Computed values

According to LDA on r2SCAN+rVV10 geometries, a free-standing (010) film of 6 cation layers cut from polar orthorhombic (Pca21) HfO2 (polar axis c, with 3 H2O taken up on each face per 26 Å² cell) (remark: not checked against measurements) has an energy with respect to the bulk monoclinic (P21/c) phase and isolated H2O at 0 K of -244.3 meV per cation and a total energy of the corresponding bulk phase relative to the bulk m-phase (P21/c) of 48.6 meV per cation. According to LDA on r2SCAN+rVV10 geometries, a free-standing (100) film of 8 cation layers cut from tetragonal (P42/nmc) ZrO2 (indexed on a 3.6 × 3.6 × 5.2 Å cell, with 5 H2O taken up on each face per 37 Å² cell) (remark: not checked against measurements) has an energy with respect to the bulk monoclinic (P21/c) phase and isolated H2O at 0 K of -370.0 meV per cation and a total energy of the corresponding bulk phase relative to the bulk m-phase (P21/c) of 54.7 meV per cation. At the PBEsol on r2SCAN+rVV10 geometries level, a free-standing (111) film of 5 cation layers cut from non-polar orthorhombic (Pbcn) Hf0.5Zr0.5O2 (indexed on a 4.9 × 5.7 × 5.2 Å cell, Hf and Zr in alternate planes, with 4 H2O taken up on each face per 48 Å² cell) (remark: not checked against measurements) shows an energy with respect to the bulk monoclinic (P21/c) phase and isolated H2O at 0 K of 24.4 meV per cation and a total energy of the corresponding bulk phase relative to the bulk m-phase (P21/c) of 146.2 meV per cation.